Simulation summary

Compound	Symmetry	Theory	Remark	Heat of formation [eV/atom]
SrMnIrP2	I-4m2	MACE-MPA-0 (machine-learned potential)	-	-0.8
Ti$_3$Ta$_3$Ge$_4$	Amm2	AM05	doubtful: it includes the strain energy of another functional's geometry	-0.6
MnFe$_4$Ni$_{15}$	P4/mmm	PET-OMat-S (machine-learned potential)	-	-0.1
VWMoRu	F-43m	DFT (PBEsol)	-	-0.1
ordered Pb$_2$BiI$_{0.25}$Br$_{0.75}$	R-3m	HSE06 hybrid DFT	doubtful: it includes the strain energy of another functional's geometry	-0.3
Cu2MgZnP4O14	C2	r2SCAN meta-GGA	-	-2.2
WRh$_3$	P6$_3$/mmc	r2SCAN meta-GGA	-	-0.3
AlInGaTe$_3$	C2/m	DFT-LDA	-	-0.3
TiP$_4$	Cmmm	rMS-RPBEl	-	-0.3
ordered SrTe$_{1.5}$Se$_{1.5}$	Cm	HSE06 hybrid DFT	-	-1.0
TaMnTe$_2$	P2$_1$/c	r²SCAN+D3(BJ)	-	-0.2
ordered BaMgSi$_{0.75}$Ge$_{0.25}$	Pm	r2SCAN meta-GGA	-	-0.5
CdHg2Se2Te	Cmc21	SOGGA	doubtful: it includes the strain energy of another functional's geometry	-0.2
ScInS$_2$	P6$_3$/mmc	AM05	doubtful: it includes the strain energy of another functional's geometry	-1.3
InGaAl4Sb6	Cm	PET-OMAD-S (machine-learned potential)	-	-0.1
Sc$_4$TiAs$_5$	I4/m	r2SCAN meta-GGA	-	-1.5
Ga4N3P	R3m	HSE06 hybrid DFT	doubtful: it includes the strain energy of another functional's geometry	-0.3
IrCoAl$_2$	P4/mmm	r2SCAN meta-GGA	-	-0.8
Fe$_4$Al$_3$Si	P4/mmm	DFT-LDA	doubtful: it includes the strain energy of another functional's geometry	-0.5
SrPtZn	P6$_3$/mmc	PET-OMat-S (machine-learned potential)	-	-0.7
Hf$_4$MoPd	P4/mmm	HSE06 hybrid DFT	doubtful: it includes the strain energy of another functional's geometry	-0.2
ordered Sn$_{0.8}$Ge$_{0.2}$S$_{0.8}$Se$_{1.2}$	Cm	HSE06+D3(BJ)	doubtful: it includes the strain energy of another functional's geometry	-0.4
WIr$_5$Al$_4$	P4/mmm	r2SCAN meta-GGA	-	-0.9
Ta$_2$NiPd$_{11}$Al$_2$	I4/mmm	r2SCAN meta-GGA	-	-0.6
MnFe2Co	P-6m2	DFT (PBEsol)	-	0.0
KRbAsOF5	Imm2	DFT-LDA	-	-2.5
Ir$_5$In$_3$	Cmmm	HSE06 hybrid DFT	-	0.0
Mn$_3$Ge	Pm-3n	TM	doubtful	-0.1
Bi$_2$S$_2$Se	Immm	MACE-MPA-0+D3(BJ) (machine-learned potential)	-	-0.4
AgCu$_4$Zn$_5$	P4/mmm	PET-OMAD-S (machine-learned potential)	-	-0.1
Cu$_8$LiZn$_5$	C2/m	r²SCAN+D3(BJ)	doubtful: it includes the strain energy of another functional's geometry	-0.1
HfAu4Hg	C2/m	vdW-DF-cx	doubtful: it includes the strain energy of another functional's geometry	-0.3